DFT results

[HSE06] Sr3Pt4Al4 (I-42m), Ge substituting for Al, 1 in 12: ΔE_sub = 0.2 eV
[PBEsol] orthorhombic Co3PdNi4 (Pmm2), point defect Ga(Co) (next to 6 Co, 2 Ni and 4 Pd), sublattice concentration 1/12: ΔE_sub = -1.0 eV
[r2SCAN] tetragonal Ru2NiB2 (P4/mbm), point defect Al(Ni), sublattice concentration 1/8: ΔE_sub = -0.4 eV
[PBEsol] AlGaBN₃ (P2₁), Zn-for-B substitution, site fraction 1/6: ΔE_sub = 4.3 eV
[r²SCAN+SOC] L12 TiAl3 (Pm-3m), Ta substituting for Ti, 1 in 8 (remark: doubtful: it includes the strain energy of another functional's geometry): ΔE_sub = 0.9 eV
[WC] c-boron phosphide, point defect Bi(P), sublattice concentration 1/27 (remark: doubtful: it includes the strain energy of another functional's geometry): ΔE_sub = 4.1 eV
[HSE06] TaMoN (P4/nmm), Mg substituting for Mo, 1 in 8: ΔE_sub = 2.0 eV
[r²SCAN+SOC] 4Hb-tantalum disulfide, point defect Rh(Ta) (site 1 of 2), sublattice concentration 1/12 (remark: doubtful: it includes the strain energy of another functional's geometry): ΔE_sub = 1.8 eV
[PBEsol] weberite Na2NiGaF7, point defect Pb(Na) (site 1 of 2), sublattice concentration 1/8 (remark: not the ground state): ΔE_sub = 2.9 eV
[HSE06+D3(BJ)] NbWMoSe6 (Cm), As substituting for Se (site 3 of 6), 1 in 18 (remark: doubtful: it includes the strain energy of another functional's geometry): ΔE_sub = 1.6 eV
[PET-OMat-S (machine-learned potential)] monoclinic ZrMo2B4 (C2/m), point defect W(Mo), sublattice concentration 1/10: ΔE_sub = 0.2 eV
[r2SCAN] Mg2Cd2S3Se (P3m1), Hg substituting for Cd (next to 1 S and 3 Se), 1 in 8: ΔE_sub = 1.1 eV